Calculated properties

Compound; Space group; Functional; Result
Ga2AlS4; R-3m; HSE; calculated bandgap 2.40 eV
BaAgCuGeS4; I-4; r2SCAN+rVV10; "elastic shear modulus 19 GPa; tensile modulus 53 GPa"
InAl2Sb3; P63mc; r²SCAN; ε_elec from r2SCAN 11.24
CuMnTeO6; P42nm; r2SCAN+U; volume per atom 10.4 A^3/atom